the formation of CH3O* and H* from CH3OH* on the Ir(211) slab with Cp preadsorbed at a surface density of 1.6 nm⁻² (in-plane cell area 1.82 nm²) was studied in harmonic transition-state theory on RPBE//rev-vdW-DF2, where its log10 of the forward rate constant in s⁻¹ at 200 °C equals 9.5, its log10 of the forward rate constant in s⁻¹ at 300 °C equals 10.1, its log10 of the forward rate constant in s⁻¹ at 400 °C equals 10.5 and its log10 of the reverse rate constant in s⁻¹ at 300 °C, per site at unit coverages equals 3.2.

Within harmonic transition-state theory on rev-vdW-DF2, the reaction CH3OH* → CH3* + OH* on Mo(110) precovered with 10.7 O per nm² (1.12 nm² cell) (remark: this method missed its lab check on clean surfaces' barriers; the layer has a lower arrangement that the search missed) is found to have a log10 of the forward rate constant in s⁻¹ at 200 °C of 0.7, a log10 of the forward rate constant in s⁻¹ at 300 °C of 3.0, a log10 of the forward rate constant in s⁻¹ at 400 °C of 4.6, a log10 of the reverse rate constant in s⁻¹ at 300 °C, per site at unit coverages of -9.0 and a log10 γ (reaction probability per gas-phase collision with the surface, no blocking by the layer, 300 °C) of -5.0.

the reaction CH2C(O)CHC(CH2)O* + O* → CH2C(O)CHC(CH)O* + OH* on Rh(100) was studied in harmonic transition-state theory on rev-vdW-DF2 (remark: this method missed its lab check on barriers), where its log10 of the site-normalized forward rate constant in s⁻¹ at unit coverages, 200 °C equals 0.6, its log10 of the site-normalized forward rate constant in s⁻¹ at unit coverages, 300 °C equals 2.7, its log10 of the site-normalized forward rate constant in s⁻¹ at unit coverages, 400 °C equals 4.2 and its log10 of the reverse rate constant in s⁻¹ at 300 °C, per site at unit coverages equals 4.5.

HCOOH* → HCO* + OH* on CH2CHCH2-precovered Ru(0001) (2.9 CH2CHCH2/nm²) (in-plane cell area 1.02 nm²) was studied in harmonic transition-state theory on r²SCAN+rVV10//rev-vdW-DF2 (remark: the same calculation in rev-vdW-DF2 missed its lab check on clean surfaces' barriers), where its log10 of the forward rate constant in s⁻¹ at 200 °C equals 10.9, its log10 of the forward rate constant in s⁻¹ at 300 °C equals 11.2 and its log10 of the forward rate constant in s⁻¹ at 400 °C equals 11.4.